trigonal Sn2AgAuCo in P3m1
functional: GGA-PBEsol
density of states within about 0.4 eV of the Fermi energy: 0.454 states/eV per atom
largest atomic spin magnetic moment: 0.000 Bohr magnetons

tetragonal AgPt9Ta2 in P4/mmm
functional: SCAN+rVV10
density of states within about 0.4 eV of the Fermi energy: 0.418 states/eV per atom

orthorhombic CdZn4Sc6Si in Cmmm
functional: GGA-PBEsol
density of states within about 0.4 eV of the Fermi energy: 0.735 states/eV per atom
mixing enthalpy with respect to Cmmm Sc6Zn5Si and Cmmm Sc6Cd5Si: 9.449 meV atom⁻¹

tetragonal Cu2La4O in I4/mmm, neutral V_O, 35-atom cell
functional: BEEF-vdW
density of states within about 0.4 eV of the Fermi energy: 0.983 states/eV per atom

tetragonal AmOCl in P4/nmm, neutral V_O, 24-atom cell
functional: HSE
remark: doubtful
density of states within about 0.4 eV of the Fermi energy: 0.181 states/eV per atom
spin polarization around the Fermi energy: 100 %

cubic In7Pd3 in Im-3m
functional: r2SCAN+D3(BJ)-ATM+SOC
density of states within about 0.4 eV of the Fermi energy: 0.240 states/eV per atom

Be2Re in P63/mmc
functional: TASK
density of states within about 0.4 eV of the Fermi energy: 0.284 states/eV per atom

rhombohedral Ta3TiMg3N8 in R-3m, neutral Ta_Mg, 30-atom cell
functional: r2SCAN+SOC
remark: doubtful: the average over energy may be far from the value at the Fermi level itself, and can even change the other way
density of states within about 0.4 eV of the Fermi energy: 0.209 states/eV per atom

monoclinic Y4GeBiSe2 in P2/m, neutral Se_i, 32-atom cell
functional: mBEEF
density of states within about 0.4 eV of the Fermi energy: 0.265 states/eV per atom

orthorhombic SnZrTe4 in Imma, neutral V_Te (next to 2 Sn and 1 Zr), 24-atom cell
functional: r²SCAN
density of states within about 0.4 eV of the Fermi energy: 0.353 states/eV per atom

tetragonal AlZn2Te4 in P-42m, Mn_Zn, 1 in 8
functional: optB86b-vdW
density of states within about 0.4 eV of the Fermi energy: 0.505 states/eV per atom
spin polarization around the Fermi energy: 16.33 %
total spin moment m_s of the cell: 2.574 Bohr magnetons
largest atomic spin magnetic moment: 3.693 Bohr magnetons

monoclinic Y6GeTe3Se2 in C2/m
functional: HSE
density of states within about 0.4 eV of the Fermi energy: 0.337 states/eV per atom